{"formula": "KAg₉Zn₂", "sg": "I4₁/amd", "case": "share: 50", "xc": "HSE06 with 50% exact exchange", "energy gap Eg from HSE06 with a mixing parameter of 50% [eV]": 0.00}